Simulation summary

crystal  space group  case  functional  remark  mean phonon-defect scattering rate from the force-constant change alone (2 THz) [ns⁻¹]  mean phonon-defect scattering rate from the force-constant change alone (3 THz) [ns⁻¹]  mean phonon-defect scattering rate from the force-constant change alone (4 THz) [ns⁻¹]  mean phonon-defect scattering rate from the force-constant change alone (6 THz) [ns⁻¹]  mean phonon-defect scattering rate from the force-constant change alone (8 THz) [ns⁻¹]  mean phonon-defect scattering rate from the force-constant change alone (12 THz) [ns⁻¹]
4H-silicon carbide  P6_3mc  F_C defect, 4H polytype, hexagonal C site, charge state -1, F relaxed off-center, free-carrier scattering neglected, defect concentration 1×10²⁰ cm⁻³  HSE06 (partly with r2SCAN force constants) + T-matrix and Boltzmann transport  the same calculation in r2SCAN missed its lab check on dopants that give free carriers; the defect's scattering is probably a little low; from a small supercell, whose images affect the defect strongly  0.63  4.0  19  210  170  130